Within r2SCAN+D3(BJ), LaTe2 [P63/mmc] is found to have a total energy with respect to the P4/nmm structure of 401.5 meV per atom. Within DFT-r2SCAN, S₃W [P4/ncc] (remark: doubtful: it includes the strain energy of another functional's geometry) is found to have a total energy with respect to the P4/nmm structure of -258.1 meV per atom. NaCl-type AgI was studied in DFT-r2SCAN (remark: doubtful: it includes the strain energy of another functional's geometry), where its total energy with respect to the P4/nmm structure equals 16.40 meV per atom.